Task: estimate the r²SCANh result for tetragonal ordered AgIn0.0625Ga0.4375Al0.5S2 (No. 82).
Answer: density 4.30 g/cm³ and energy above competing phases 2 meV/atom

Q: What does r²SCAN+rVV10 give for double perovskite strontium copper tellurate?
A: The density is 6.19 g/cm³, the energy above competing phases is -16 meV/atom and the cohesive energy is 4.85 eV/atom.

Task: estimate the r2SCAN result for triclinic Hf7Re(P2O7)8 (No. 1).
Answer: density 4.06 g/cm³, energy above competing phases 1 meV/atom and cohesive energy 6.10 eV/atom

Q: What does r2SCAN give for orthorhombic Sc2TaC3 (No. 71)?
A: The density is 7.11 g/cm³, the energy above competing phases is 74 meV/atom, the cohesive energy is 7.15 eV/atom and the states at Fermi level is 0.36 per eV per atom.